First-principles data

W (110), bare, MoCl5 adsorbed on a full inhibitor layer of methanethiol (bound by MeSH → CH3S* + ½ H2; 8.1 per nm²), less one molecule per cell,, 1.48 nm² supercell, gas pressure 10 Pa
functional: transition-state theory on optB88-vdW//r2SCAN+rVV10
remark: not checked against measurements; each molecule is taken to wait as the bound ion; the adsorbed precursor is ionized, so this holds only at about one per cell; the reference layer relaxed to a lower form; with estimated vibrations
lg θ_eq for molecular adsorption at 400 °C, with no reactions considered: 0.0

a-SiO2 with an OH site density of 4.1 sites/nm², isopropoxodimethylaluminium adsorbed on a full inhibitor layer of (dimethylamino)trimethylsilane (bound by SiMe3(NMe2) + H* → SiC3H9* + C2H7N; 2.8 per nm²), 1.45 nm² supercell, gas pressure 10 Pa
functional: transition-state theory on optB88-vdW//r2SCAN+rVV10
remark: not checked against measurements; one patch of a glass that a learned potential made; the slab has a lower form; with estimated vibrations
lg θ_eq for molecular adsorption at 250 °C, with no reactions considered: -6.5

bare Ru(0001), HfCl4 adsorbed on a full inhibitor layer of ethanol (bound by EtOH → C2H5O* + ½ H2; 5.7 per nm²), 1.57 nm² cell, gas at 10 Pa
functional: transition-state theory on optB88-vdW//r2SCAN+rVV10
remark: not checked against measurements; it binds more strongly between the inhibitors; with estimated vibrations
lg θ_eq for molecular adsorption at 250 °C, with no reactions considered: -10.4

β-phase Si3N4(0001) covered by 6.0 OH and 6.0 NH per nm², MoO2Cl2 adsorbed on a full inhibitor layer of (dimethylamino)trimethylsilane (bound by SiMe3(NMe2) + H* → SiC3H9* + C2H7N; 2.0 per nm²), less one molecule per cell,, 1.50 nm² supercell, gas pressure 10 Pa
functional: transition-state theory on rev-vdW-DF2//r2SCAN+rVV10
remark: not checked against measurements; the slab has a lower form; with estimated vibrations
lg θ_eq for molecular adsorption at 400 °C, with no reactions considered: -8.9

a-Al2O3 with an OH site density of 7.2 sites/nm², MoF6 adsorbed on a full inhibitor layer of bis(dimethylamino)dimethylsilane (bound by SiMe2(NMe2)2 + H* → SiC4H12N* + C2H7N; 1.8 per nm²), less one molecule per cell,, 1.11 nm² supercell, gas pressure 10 Pa
functional: transition-state theory on optB88-vdW//r2SCAN+rVV10
remark: not checked against measurements; one patch of a glass that a learned potential made; the slab has a lower form; with estimated vibrations
lg θ_eq for molecular adsorption at 400 °C, with no reactions considered: -6.0

bare Cu(111), H2 adsorbed on a full inhibitor layer of 2,2,6,6-tetramethyl-3,5-heptanedione (enol) (bound by Hthd → C11H19O2* + ½ H2; 1.3 per nm²), 1.48 nm² cell, gas at 10 Pa
functional: transition-state theory on optB88-vdW//r2SCAN+rVV10
remark: r2SCAN+rVV10 missed its lab check on layers' densities and losses
lg θ_eq for molecular adsorption at 250 °C, with no reactions considered: -9.0

a-Ta2O5 with an OH site density of 4.7 sites/nm², HfCl4 adsorbed on a full inhibitor layer of butanethiol (bound by BuSH + OH* → C4H9S* + H2O; 3.1 per nm²), less one molecule per cell,, 1.27 nm² supercell, gas pressure 10 Pa
functional: transition-state theory on ωB97M-V//r2SCAN+rVV10
remark: not checked against measurements; one patch of a glass that a learned potential made; the slab has a lower form; with estimated vibrations
lg θ_eq for molecular adsorption at 250 °C, with no reactions considered: 0.0

bare TiN(100), RuO4 adsorbed on a full inhibitor layer of 1,2,4-triazole (bound by triazole → C2H2N3* + ½ H2; 5.6 per nm²), 1.78 nm² cell, gas at 10 Pa
functional: transition-state theory on rev-vdW-DF2//r2SCAN+rVV10
remark: not checked against measurements; with estimated vibrations
lg θ_eq for molecular adsorption at 250 °C, with no reactions considered: -8.4